Crystal, Space group, Theory, R(450 nm) [%], R(550 nm) [%], R(633 nm) [%], R(650 nm) [%]
Ir3Y7, No. 186, DFT-r2SCAN, 49, 44, 54, 55
Zr2Pd2CuAuIn2, P-4m2, DFT-r2SCAN, 38, 38, 45, 48
Ga5Cu2La, No. 71, DFT-r2SCAN, 64, 67, 66, 66
IrNiZr2, No. 11, DFT-r2SCAN, 49, 56, 56, 57